Simulation summary

formula	symmetry	case	method	remark	formation energy per atom [eV atom⁻¹]	lab value
monoclinic Al2 Ge1 O7 Si1	Cm	-	PBEsol	-	-2.6	-
tetragonal Co2 Pd1	I4/mcm	-	SCAN	doubtful: it includes the strain energy of another functional's geometry	0.4	-
orthorhombic Mg3 Pt3 Sb1 Sn1	Pmm2	-	PBE	-	-0.4	-
Ti3SnC4	P-43m	-	r2SCAN+SOC	-	-0.1	-
B2PSb	R3m	-	BLYP	doubtful: it includes the strain energy of another functional's geometry	0.1	-
monoclinic ordered Li0.25Na1.75O	C2/m	-	PBEsol	-	-1.2	-
tetragonal As1 O8 P1 Sc2	I-4m2	-	PBE	-	-2.5	-
In3P2As	Imm2	-	PBE+D3(BJ)	doubtful: it includes the strain energy of another functional's geometry	-0.2	-
tetragonal Nb1 O6 Pb2 Ti1	P4/mmm	-	revTPSS	doubtful: it includes the strain energy of another functional's geometry	-2.1	-
monoclinic Cu5 In3 O4	Pm	-	MACE-MPA-0 (machine-learned potential)	-	-0.5	-
rhombohedral C1 N1 Nb1 Ti1	R3m	-	r²SCAN	-	-1.3	-
trigonal S3 Se1 Ti1 W1	P3m1	-	PBE+D3(BJ)	-	-1.0	-
cubic BiAlO3	-	-	PBE+D3(BJ)	-	-2.1	-
rhombohedral ordered Ga0.5In0.5P0.5Sb0.5	R3m	-	MACE-MPA-0 (machine-learned potential)	-	-0.2	-
In3Sn	Cm	-	PBEsol	-	0.1	-
InAl2PAs2	Imm2	-	SCAN	doubtful: it includes the strain energy of another functional's geometry	-0.5	-
Pb2ZrSnO6	Cm	-	SevenNet-0+D3(BJ) (machine-learned potential)	-	-2.0	-
tetragonal ordered PbSr0.5Ca0.5Ti2O6	I4/mmm	-	SevenNet-0 (machine-learned potential)	-	-2.7	-
Ru3Sn2	R-3m	-	SCAN	doubtful: it includes the strain energy of another functional's geometry	0.1	-
LiAlS2	R3m	-	LAK	-	-1.4	-
Ti3Mo3C2P4	P-3m1	-	vdW-DF-C09	doubtful: it includes the strain energy of another functional's geometry	-0.7	-
tetragonal Al2 O6 Sr1 Zr1	I-42m	-	PBEsol	-	-3.1	-
trigonal La1 O6 Sc2 Y1	P-3m1	-	r²SCAN	-	-3.8	-
orthorhombic Au1 Ni5 Sn2	Amm2	-	PET-OMat-S (machine-learned potential)	-	-0.1	-
trigonal Co1 Ni1 Ru1 Si6	P3m1	-	r²SCAN	doubtful: it includes the strain energy of another functional's geometry	-0.4	-
trigonal Ag1 Cu2 Ni1	P-3m1	-	WC	-	0.1	-
MgI2 (magnesium iodide)	-	sheet	PBEsol	-	-1.3	-
monoclinic Ag1 Cu1 Ni4 Sb2	Pm	-	PBEsol	-	0.0	-
rhombohedral In1 Sc1 Se2 Te1	R3m	-	PBEsol	doubtful: it includes the strain energy of another functional's geometry	-0.9	-
Ag2FeGeTe4	I-42m	-	PET-OMat-S (machine-learned potential)	not the ground state	0.2	Ag2FeGeTe4 (phase not stated): formation enthalpy -166.6 kJ/mol (298 K, EMF)
tetragonal B1 Li1 O4 Si1	I-4	-	SevenNet-l3i5+D3(BJ) (machine-learned potential)	-	-2.6	-
Mg3La	Fm-3m	-	vdW-DF-cx	-	-0.1	formation enthalpy -51.7 kJ/mol (DO3)